crystal	space group	case	functional	remark	electron affinity [eV]
AgTeI	No. 12	(0 1 0) surface, 4.2 Å slab	LDA	-	5.11
Fr₂MgF₄	No. 139	(1 0 0) surface, 4.2 Å slab	HSE06	-	0.99
AlSiP₃	No. 62	(1 0 0) surface, 5.9 Å slab	WC	doubtful: the cells may differ in a second way, such as a distortion that only some of them made, so their differences needn't come from the stated change	3.98
K₂HgCl₄	No. 12	(0 0 1) surface, 20.6 Å slab	HSEsol	-	2.92
NbSe₂I₂	No. 12	two-dimensional crystal, 1 ML	HSE12	-	3.67
InI₂ (indium(I) tetraiodoindate(III))	-	(001)-oriented film, thickness ≈ 11 Å, Br substituted for the outermost I	HSE12	-	3.71
IrPS₃Se	No. 12	two-dimensional crystal, 2-layer	rev-vdW-DF2	-	4.37
TiS₂I₂	-	vanadium incorporated on the Ti sublattice in a sheet, 1 of 8 replaced	r²SCAN	-	5.05
MgZrO₃ (magnesium zirconium trioxide)	No. 148	(112̄0) surface, 10.7 Å slab	OFR2	-	2.60
Mg2Sn2GeO8	C2/m	(100) surface, 5.0 Å film	PBEsol	-	4.27
Pb2Cd2S3Te	Cm	(010) surface, 6.1 Å film	GAM	-	3.12
RbNaHg₂Br₆	No. 148	(112̄0) surface, 3.6 Å slab	HSE06	doubtful: the cells may differ in a second way, such as a distortion that only some of them made, so their differences needn't come from the stated change	3.05
BaInTaO₅	No. 15	(1 1 0) surface, 11.0 Å slab	vdW-DF3-opt1	-	2.86
AsSeCl	No. 11	two-dimensional crystal, 1 ML	HSEsol	-	4.73
MgTl₂SiTe₄	No. 121	(1 0 0) surface, 4.2 Å slab	r2SCAN+SOC	-	4.46
CsAuS	No. 63	(0 1 0) surface, 8.4 Å slab	TM	-	2.23
CuCdAlTe3	Cm	(010) surface, 8.7 Å film	SOGGA	-	3.59
TlAuI₆	No. 12	(1 0 0) surface, 14.7 Å slab	r²SCAN	-	5.02
RbNa4I5	C2/m	(110) surface, 8.8 Å film	N12	-	2.17
ScOI (scandium oxyiodide)	-	point defect Br_I (2-fold site) in a sheet, doped with 25% bromine	HSE12	doubtful	3.18
Ag₂GeTe₃	No. 36	(0 1 0) surface, 3.8 Å slab	r²SCAN	-	3.93
MgCdZnTe₃	No. 44	(0 1 0) surface, 4.5 Å slab	r²SCAN	-	3.17
Ge₃Si	No. 122	(1 1 0) surface, d_slab = 4.0 Å, hydrogen termination	HSE06	-	2.52
Cs₂OsO₂Cl₄	No. 139	(1 0 0) surface, 3.6 Å slab	PBEsol	-	3.94
scheelite-type CaMoO4	I41/a	(001) surface, 11.3 Å film	rev-vdW-DF2	-	4.28
Pb₄SSe₂Te	No. 160	(112̄0) surface, 10.8 Å slab	r²SCAN	-	3.80
HfZr₃S₈	No. 10	two-dimensional crystal, 2-layer	MGGAC	-	5.41
Sb₆S₄Se₂Te₃	No. 8	two-dimensional crystal, 1 ML	rVV10	doubtful	4.62
H₂Cd₂O₃	No. 164	two-dimensional crystal, 1 ML	LDA	-	3.07
SrIn₂SnO₆	No. 148	(112̄0) surface, 8.3 Å slab	HISS+SOC	-	3.87
BaAs₃	No. 14	(1 0 0) surface, 12.9 Å slab	LDA	-	2.56
BiAsS₃	No. 62	(0 0 1) surface, 13.0 Å slab	HSE06	-	4.36